Q: What does HSE06//r2SCAN+rVV10 give for the removal of one surface atom as TiBr4(g) on initially bare anatase TiO2(101), after replacing 3.4 O per nm² by 2 Br each (1.16 nm² cell) (remark: not checked against measurements; an upper bound)?
A: The lowest-energy removal cost among the sites examined, any ligands taken off the surface is 1.18 eV.

Q: What does rev-vdW-DF2 give for adsorbed Ta(CH$_{2}$)(CH$_{3}$) on Si-terminated TaSi$_{2}$(10$\bar{1}$2)?
A: The d$_{max}$(C-H) within the adsorbate is 1.12 angstrom.

Task: estimate the RPBE//PBE0-D3(BJ) result for the gas-phase reaction SiI3N(C(CH3)(NCH3))(CH3) → CH3NC(CH3)NCH2 + SiHI3 (remark: the same calculation in ωB97M-V missed its lab check on main-group barriers).
Answer: activation enthalpy of an individual reaction step at 298 K 213.1 kJ mol⁻¹

Task: estimate the r2SCAN+rVV10 result for Mg/Zr co-substituted wurtzite AlN with cation-site fractions of 16.7% Mg and 16.7% Zr (stress-free, one quasi-random Al32Mg8Zr8N48 cell, uniform polarization reversal through the layered hexagonal structure).
Answer: mean distance moved by the anions relative to the cations 1.100 angstrom and effective anion charge averaged over the switching path -2.99 e

Q: What does ωB97M-V//r2SCAN+rVV10 give for the reaction NH3(g) + CH3* → NH2* + CH4(g) (exchange with a surface group; the molecule's H atom bonds to the surface group's C atom, and the rest of the molecule stays on the surface) at a surface B atom next to Ga on H-precovered GaN(0001), reaction site excepted (H on three top atoms in four, a neighbouring Ga bears H, 1.05 nm² cell) (remark: not checked against measurements)?
A: The adsorption energy before reaction (negative if bound) is -1.95 eV, the reaction energy after desorption of the gaseous product, relative to the separated reactants is -0.96 eV, the pre-desorption reaction energy, from separated reactants to adsorbed products is -1.19 eV and the desorption energy E$_{des}$ (gaseous product) is 0.23 eV.

Q: What does ωB97M-V/SMD//B3LYP-D4 with no outer waters give for the aqueous conversion of [Ni(C3H2O4)(OH)(H2O)3]⁻ (octahedral, triplet, ligand bound by 2 carboxyl O) to [Ni(C3H2O4)(OH)(H2O)2]⁻ (square pyramidal, triplet, ligand bound by 2 carboxyl O) (balanced by liquid water; ligand, in any protonation state: malonate) (remark: not checked against measurements)?
A: The change in standard Gibbs free energy at 25 °C is 7.5 kJ mol⁻¹.

Task: estimate the DFT-r2SCAN result for an O atom (bonded to 1 Ga and 2 Zn; 3.65 Å from the defect) at an O vacancy (charge +2; the missing O was bonded to 1 In and 3 Zn; nearest metals In at 1.6 Å, Zn at 2.5 Å, Zn at 2.5 Å, Zn at 2.7 Å and Ga at 3.0 Å) in a-InGaZnO (In:Ga:Zn = 1:1:4) (remark: not checked against measurements; a learned potential made the glass; without the cell's charged background, about 0.2 eV higher per unit of positive charge; with the core hole its sign may differ).
Answer: O 1s BE shift (initial state only) vs. mean O BE of the defect-free film -0.16 eV and O 1s binding energy shift without final-state effects, relative to the same atom in the absence of the defect 0.08 eV

Task: estimate the HSE06 ΔSCF on r2SCAN+rVV10 geometries result for a surface O atom (bonded to 2 Hf, and to In of the adsorbate; level with the adsorbate-free surface's top heavy atom) beside intact adsorbed InMe3 on bare monoclinic HfO2(-111) (coverage 0.76 per nm²) (remark: its lab check passed, but had no case like this).
Answer: O 1s core-electron binding energy (CEBE) from the adsorbate-free substrate's vacuum level on a scale anchored to one measured line 534.71 eV and O 1s relative binding energy (substrate line set to zero) -0.78 eV

Task: estimate the HSE06 on r2SCAN geometries result for the recoil ejection of SiCl3 from the surface of (100)-oriented Si$_{0.5}$Ge$_{0.5}$ (2×1 reconstruction, starting termination of one H per dimer atom, subsequent HCl uptake of 3.3 nm⁻²) (kick along the outward normal to the group SiCl3 as a whole, which has 1 Si-Ge bond to the surface and whose Si lies 1.19 Å below the highest atom, 1.22 nm² cell at 0 K) (remark: not checked against measurements).
Answer: rigid separation energy of neutral SiCl$_{3}$ from the surface (no atoms relaxed) 2.67 eV

Q: What does HSE06 on r2SCAN geometries give for a Zn atom (bonded to 4 O; 3.86 Å from the defect) at an O vacancy holding one H (charge +1; as H on metal; the missing O was bonded to 2 Ga and 2 Zn; nearest metals Zn at 1.6 Å, Zn at 2.2 Å, Ga at 2.3 Å, Ga at 2.6 Å and Ga at 3.5 Å) in amorphous phase of InGaZnO$_{4}$ (3 K/ps quench) (remark: such values missed their lab check; a learned potential made the glass)?
A: The zinc-67 quadrupolar coupling C_Q is 28.7 MHz.

Task: estimate the r2SCAN+rVV10 result for Ir self-diffusion in bulk Ir (remark: the same calculation in r2SCAN missed its lab check).
Answer: Q = E$_{f}$ + E$_{m}$ (E$_{f}$ = 0 if no defect must form) 4.61 eV

Q: What does scalar-relativistic Hartree-Fock give for the titanium–gallium neutral-atom pair in isolation (lowest electronic state found, head-on collision, by centre-of-mass energy) (remark: not checked against measurements)?
A: The r$_{min}$ at 1000 eV is 0.526 angstrom and the r$_{min}$ at 3000 eV is 0.3644 angstrom.

Q: What does DFT-HSE06 give for an O vacancy with added H near the interface of orthorhombic Hf0.5Zr0.5O2(100) on amorphous SiO2 (0.3 Å into the orthorhombic Hf0.5Zr0.5O2 from interface 1) (remark: one site in one model; the passivant doesn't stay bonded at the defect; includes a wider rearrangement of the stack; its depth differs with its charge; this method missed its lab check)?
A: The E$_{t}$ − E$_{V}$ (+3/+1, o-Hf$_{0.5}$Zr$_{0.5}$O$_{2}$) is 3.54 eV.

Task: estimate the r2SCAN + Boltzmann transport with a constant mean free path result for Al$_{4}$Ba$_{7}$Ge$_{9}$ (Fmm2) (r2SCAN structure, axes c < a < b) (remark: this method missed its lab check; the bands' parts of the mean Hall coefficient nearly cancel, so unequal scattering could change even its sign; so anisotropic that a polycrystal's value can lie far from the mean).
Answer: apparent carrier concentration from the magnitude of the mean Hall coefficient at 295 K 1.47 ×10²² cm⁻³ and 295 K Hall mobility per nm of MFP 0.682 cm²/(V s)

Task: estimate the RPBE//r2SCAN+rVV10 result for bare CoSi2(111), ending in a Si-Co-Si trilayer (1.10 nm² cell).
Answer: WF 5.05 eV

Q: What does transition-state theory on optB88-vdW//r2SCAN+rVV10 give for aniline adsorbed on α-cristobalite SiO2(101) with 4.9 single silanols per nm² (1.63 nm² cell) (remark: not checked against measurements)?
A: The Arrhenius desorption activation energy of the intact molecule at 250 °C is 0.82 eV, the common logarithm of k$_{des}$ in s⁻¹ for the molecularly adsorbed species leaving intact at 150 °C is 7.6, the common logarithm of k$_{des}$ in s⁻¹ for the molecularly adsorbed species leaving intact at 250 °C is 9.5, the common logarithm of k$_{des}$ in s⁻¹ for the molecularly adsorbed species leaving intact at 350 °C is 10.7 and the common logarithm of k$_{des}$ in s⁻¹ for the molecularly adsorbed species leaving intact at 450 °C is 11.6.